Simulation summary

Sb4O5Br2 (P21/c) was studied in r2SCAN+rVV10, where its mean refractive index change per unit pressure equals 31.69 10⁻³ per GPa, its maximum stress-optic coefficient equals 66.52 per TPa, its highest AO figure of merit for longitudinal acoustic waves equals 122.1 10⁻¹⁵ s³/kg and its largest Brillouin scattering figure of merit n⁷p²/ρv equals 2231.2 10⁻⁹ m² s/kg. Mg4B6O13 (I-43m) was studied in DFT (r2SCAN), where its V/N equals 9.1 Å3/atom. FeRuOs4 (P-6m2) was studied in DFT (r2SCAN), where its maximum magnetic moment on an individual atom equals 2.74 μ_B, its magnetic polarization J equals 0.00 T, its magnitude of the spin polarization at the Fermi level equals 0.0 % and its energy by which FM order is favored over the best competing order equals -158 meV per magnetic atom. Within DFT (r2SCAN), LiBaSn3 (Pnma) is found to have a magnetic moment of 0.00 μB per atom. Within a learned potential, quasi-harmonic to first order, on a structure that the potential relaxed and DFT didn't, Li4MnRh6P6 (Im-3m) is found to have a direction-averaged linear CTE at room temperature (MLIP) of 9.8 ppm/°C, an average linear CTE (300–1000 K, MLIP) of 10.8 ppm/°C, an average Grüneisen parameter at room temperature from a machine-learning potential of 1.19, a constant-volume temperature derivative of pressure at room temperature from a machine-learned force field of 3.23 MPa/K, a linear thermal expansion coefficient along the a axis at room temperature from a machine-learning potential of 9.8 ppm/°C and a b-axis CTE at room temperature (ML potential) of 9.8 ppm/°C. Al(SCN)S (Pmn2_1) was studied in DFT (r2SCAN), where its high-frequency dielectric constant equals 3.79. Within DFT (r2SCAN), MgAuGa4 (I4/mcm) is found to have a ΔEf of -0.13 eV/atom. Nb6InTe (Pm-3) was studied in DFT (r2SCAN), where its ΔEf equals -0.18 eV/atom. AcScO3 (Pnma) was studied in hybrid DFT (HSE06), where its calculated direct gap Eg^dir equals 5.78 eV. Within hybrid DFT (HSE06), In2O2(CO3) (Cmcm) is found to have a calculated direct gap Eg^dir of 3.87 eV, a crystal density of 6.04 g/cm3 and an energy above the lowest-energy combination of other phases of 92 meV atom⁻¹. Within DFT (r2SCAN), PaSe (P-6m2) is found to have a maximum magnetic moment on an individual atom of 0.94 μ_B, a magnetic polarization J of 0.00 T, a magnitude of the spin polarization at the Fermi level of 0.0 % and an energy by which FM order is favored over the best competing order of -40.7 meV per magnetic atom. Within hybrid DFT (HSE06), HgInF4 (P-1) is found to have a V/N of 19.4 Å3/atom. ScSn3 (Pm-3m) was studied in DFT (r2SCAN), where its magnetic moment equals 0.00 μB per atom. Within r2SCAN+rVV10, TeSe2 (P-3m1) is found to have a ΔEf of 0.00 eV/atom. LiSrBiTe (I4/mmm) was studied in r2SCAN+rVV10, where its magnetic moment equals 0.00 μB per atom. Within DFT (r2SCAN), Ba7B16O31 (C2) is found to have a ΔEf of -2.85 eV/atom. Within DFT (r2SCAN), Pb2IBr2Cl (Pmc2_1) is found to have an electronic dielectric permittivity εel (r2SCAN meta-GGA) of 5.91. Within r2SCAN+rVV10, RaAc2Te3S3 (Pmmn) is found to have a magnetic moment of 0.00 μB per atom. Within DFT (r2SCAN), Sc16O21 (P-1) is found to have a V/N of 12.9 Å3/atom. Within r2SCAN, of the electrons alone, at long wavelengths, Cs2RbYF6 (Fm-3m) is found to have a refractive index of 1.455 and a refractive index anisotropy (Δn) of 0.000. KY(CO3)F2 (R3m) was studied in hybrid DFT (HSE06), where its calculated bandgap energy equals 7.54 eV. Within r2SCAN+rVV10, Cs2TlBiCl6 (Fm-3m) is found to have a crystal density of 4.09 g/cm3, an energy above the lowest-energy combination of other phases of 34 meV atom⁻¹ and a cohesive energy of the solid of 3.14 eV/atom. Within DFT (PBE), TiVGa (Cmcm) is found to have a magnetic moment of 0.00 μB per atom. Within phonons alone in r2SCAN, at 300 K, MgTi2N3 (Immm) is found to have an electron λ_mfp (300 K, r2SCAN) of 5.5 nm.